PET-OMat-S (machine-learned potential) predicts that fcc gold has a bulk modulus of 131 GPa. As measured, it has a bulk modulus of 167 GPa.
LDA predicts that HfMoN2 (hafnium molybdenum nitride) in P-3m1 (ε_[1-100] = +2.25%, uniaxial) has a density of states within about 0.2 eV of the Fermi level of 0.338 states/eV per atom.
MACE-MPA-0 (machine-learned potential) predicts that Sr2ZrTaO6 (strontium zirconium tantalum oxide) in P4/mmm has a shear modulus (Hill average) of 75.00 GPa, a Young's modulus (Hill average) of 195.0 GPa, an elastic constant C11 of 255.5 GPa, an elastic constant C12 of 142.1 GPa, an elastic constant C13 of 88.59 GPa and an elastic constant C33 of 310.5 GPa.
LDA gives WReS2Se2 in P3m1 a magnetic moment of 0.00 μB per atom.